Within HSE06, a Si dangling bond (backed by three Si, a model of the Pb1 centre) near the interface of SiO2/Si(001) interface (model 4) (depth 0.8 Å in Si at interface 2, EF at the Si valence-band maximum, relative to isolated H2 molecules) (remark: one site in one model; not checked against measurements) is found to have a formation energy of the defect in charge state +1 relative to the same site passivated by hydrogen of 1.14 eV, a formation energy of the defect in charge state 0 relative to the same site passivated by hydrogen of 1.08 eV and a formation energy of the defect in charge state -1 relative to the same site passivated by hydrogen of 2.10 eV.

Within HISS, As on the Ga site in zincblende gallium monoarsenide (net magnetization 1 μB (q = +1), 0 μB (q = 0)) (remark: this level is far from its measurements; such values missed their lab check) is found to have a ΔE_rel at q = +1, initial geometry q = 0 of 0.13 eV, an electron–phonon coupling strength (Huang–Rhys factor) in charge state +1, from the geometry of charge state 0 of 6.2, an effective vibrational quantum ħΩ at charge +1 along the generalized coordinate Q between charge states +1 and 0 of 19 meV, a ΔE_rel at q = 0, initial geometry q = +1 of 0.13 eV, an electron–phonon coupling strength (Huang–Rhys factor) in charge state 0, from the geometry of charge state +1 of 6.3 and an effective vibrational quantum ħΩ at charge 0 along the generalized coordinate Q between charge states +1 and 0 of 20 meV.

Ge diffusion by exchange with a vacancy in cubic nickel monoaluminide [Pm-3m, #221] (substitutional on the Al site, paired with V_Al) was studied in optB86b-vdW on r2SCAN geometries (remark: not checked against measurements; an upper bound; activation energies built on it missed their lab check), where its Em (3D) equals 1.83 eV and its E_saddle,max (solute hops) − E_min (solute–vacancy pair) equals 1.35 eV.

Ca and Hf co-doped wurtzite AlN (16.7% and 16.7% of cation sites, respectively) ((0001) growth plane, -1% biaxial strain, disorder represented by a single quasi-random Al32Ca8Hf8N48 supercell) was studied in LDA (remark: the same calculation in r2SCAN+rVV10 missed its lab check), where its high-frequency relative permittivity ε∞ perpendicular to c equals 5.37 and its ε∞ (E ∥ c) equals 5.57.